Calculated properties

Task: estimate the r2SCAN result for FeCoF6 (space group R-3, No. 148).
Answer: E_form -2.39 eV atom⁻¹

Q: What does PET-OMat-S (machine-learned potential) give for Lu2Pd5B4 (space group Fmmm)?
A: The E_form is -0.39 eV atom⁻¹.

Task: estimate the MS2 result for CdAlSbTe (space group R3m, No. 160) (remark: doubtful: it includes the strain energy of another functional's geometry).
Answer: E_form -0.30 eV atom⁻¹

Task: estimate the HSE06 result for ordered Ga0.625Al0.375As (space group R3m, No. 160) (R3m-type order, 12% pairs of dissimilar atoms).
Answer: E_form -0.54 eV atom⁻¹

Q: What does r2SCAN give for Ge4SSeTe2 (space group Cmmm)?
A: The E_form is 0.00 eV atom⁻¹.

Task: estimate the PBEsol result for BaAg2HfTeS2Se (space group P1).
Answer: E_form -0.97 eV atom⁻¹

Task: estimate the r2SCAN result for Sn4P5N3 (space group R3, No. 146).
Answer: E_form 0.17 eV atom⁻¹

Q: What does MACE-MPA-0+D3(BJ) (machine-learned potential) give for Ca2Al2Te5 (space group P-3m1, No. 164)?
A: The E_form is -0.90 eV atom⁻¹.

Task: estimate the HSE06 result for LiLa2O3H (space group Immm, No. 71) (remark: doubtful: it includes the strain energy of another functional's geometry).
Answer: E_form -2.70 eV atom⁻¹

Q: What does PBEsol give for Au7In2Ga2 (space group C2/m, No. 12)?
A: The E_form is -0.15 eV atom⁻¹.

Task: estimate the HSE06+D3(BJ) result for SnPt2SSe5 (space group P3m1, No. 156) (remark: doubtful: it includes the strain energy of another functional's geometry).
Answer: E_form -0.45 eV atom⁻¹

Q: What does r2SCAN give for Rh4Cu3Ag2 (space group Imm2, No. 44) (remark: doubtful: it includes the strain energy of another functional's geometry)?
A: The E_form is 0.19 eV atom⁻¹.

Task: estimate the r2SCAN result for CaBi2SnO6 (space group P-6m2, No. 187).
Answer: E_form -1.67 eV atom⁻¹

Task: estimate the PBEsol result for VBAsO (space group P4/nmm).
Answer: E_form -0.33 eV atom⁻¹

Task: estimate the vdW-DF-cx result for CuMg2GaTe4 (space group I-42m, No. 121).
Answer: E_form -0.47 eV atom⁻¹

Task: estimate the HSE06 result for Pd6SiC2 (space group P-6) (remark: doubtful: it includes the strain energy of another functional's geometry).
Answer: E_form 0.17 eV atom⁻¹

Task: estimate the PBEsol result for MoCu3Te4 (space group P-43m).
Answer: E_form -0.04 eV atom⁻¹

Q: What does LDA give for PtNi2CuAl4 (space group P4mm, No. 99) (remark: doubtful: it includes the strain energy of another functional's geometry)?
A: The E_form is -0.64 eV atom⁻¹.

Q: What does MACE-MPA-0 (machine-learned potential) give for CuAlOSe (space group P4/nmm) (remark: doubtful: it includes the strain energy of another functional's geometry)?
A: The E_form is -1.17 eV atom⁻¹.

Q: What does r2SCAN give for K3AsP2 (space group C2/c)?
A: The E_form is -0.43 eV atom⁻¹.

Task: estimate the PET-OMat-S (machine-learned potential) result for Ti6In6P2N (space group C2/m).
Answer: E_form -0.65 eV atom⁻¹

Task: estimate the r2SCAN result for HfSiC2 (space group R3m).
Answer: E_form -0.23 eV atom⁻¹

Task: estimate the r2SCAN result for Fe7Sn (space group I4/mmm) (remark: doubtful: it includes the strain energy of another functional's geometry).
Answer: E_form 0.07 eV atom⁻¹

Q: What does PBEsol give for ordered SnS0.4Te0.6 (space group R-3m, No. 166)?
A: The E_form is -0.34 eV atom⁻¹.

Q: What does r2SCAN give for BaAg2 (space group Cmmm, No. 65)?
A: The E_form is -0.29 eV atom⁻¹.

Task: estimate the vdW-DF-C09 result for LaSbS (space group P4/nmm, No. 129) (remark: doubtful: it includes the strain energy of another functional's geometry).
Answer: E_form -1.79 eV atom⁻¹

Task: estimate the HSE06 result for Cu2Sn3Pb (space group Pn-3m).
Answer: E_form 0.10 eV atom⁻¹

Q: What does r2SCAN give for ordered RbCu3Sn0.5Ge0.5 (space group R3m, No. 160)?
A: The E_form is 0.19 eV atom⁻¹.

Q: What does optPBE-vdW give for A15 Nb3Pt?
A: The E_form is -0.41 eV atom⁻¹.

Q: What does optPBE-vdW give for Hf2NbAl (space group Cmcm, No. 63) (remark: doubtful: it includes the strain energy of another functional's geometry)?
A: The E_form is -0.22 eV atom⁻¹.

Q: What does WC give for Zr2Ru3CoSi2Ge (space group Amm2, No. 38) (remark: doubtful: it includes the strain energy of another functional's geometry)?
A: The E_form is -0.64 eV atom⁻¹.

Task: estimate the LDA result for InAlNSb (space group P3m1, No. 156).
Answer: E_form -0.09 eV atom⁻¹